We ran r2SCAN on orthorhombic Hf6Sc2Lu in Cmcm, No. 63 and found that its density ρ is 10.62 g/cm^3, its signed distance to the hull of all other phases (positive above) is 26 meV per atom, its cohesive energy is 5.60 eV/atom and its Fermi-level density of states is 0.80 per eV per atom. We ran HSE06 on monoclinic RbCsSi2 in C2/c, No. 15 and found that its theoretical E_gap is 1.8 eV. When monoclinic LuSbF6 in Cm, No. 8 is calculated with PBE0, the formation energy per atom is -3.2 eV/atom. When tetragonal TcTlO4 in I41/amd, No. 141 is calculated with r2SCAN, the theoretical E_gap is 2.6 eV. We ran r2SCAN+rVV10 on orthorhombic Mg2O3H3Cl in Pmn21, No. 31 and found that its atomic volume is 10 Å3/atom. We ran r2SCAN on monoclinic SnAg2Na2Te4 in C2/m, No. 12 and found that its theoretical Eg (direct) is 0.31 eV. We ran r2SCAN+U on rhombohedral VHfF6 in R-3, No. 148 and found that its compression modulus is 7 GPa. When monoclinic HfSeBr2 in C2/m, No. 12 is calculated with rev-vdW-DF2 (remark: the crystal is unstable), the energy required to release solid Br is 1.49 eV per Br atom. When hexagonal TcTiSi in P-62m, No. 189 is calculated with r2SCAN, harmonic, the lowest Γ-point optical phonon frequency (r2SCAN, negative if imaginary) is 166 cm⁻¹, the r2SCAN maximum zone-center phonon frequency without the nonanalytic correction is 461 cm⁻¹, the r2SCAN minimum phonon frequency ω_min over cell-doubling modes (< 0 if imaginary) is 99 cm⁻¹, the frequency of the most unstable phonon mode from r2SCAN (negative, or 0 if all modes are stable) is 0 cm⁻¹, the max. phonon freq. (r2SCAN) is 496 cm⁻¹ and the first moment of the normalized r2SCAN phonon density of states is 270 cm⁻¹. When rhombohedral Ac2Ba3Sb2Se3 in R3m, No. 160 (compare: mixture) is calculated with LDA against the same mixture, the LDA energy relative to the mixture of competing phases is 42 meV per atom. When rhombohedral RuCsO3F3 in R3, No. 146 is calculated with r2SCAN+rVV10, the net magnetic moment μ is 0.0 Bohr magnetons per atom. We ran PBE on LaRu2P2 in I4/mmm and found that its net magnetic moment μ is 0.0 Bohr magnetons per atom.